Simulation summary

| Compound | Space group | Case | Method | Calculated band gap [eV] |
|---|---|---|---|---|
| BaPbTi2O6 | Fm-3m | at 12 GPa | PBEsol | 1.82 |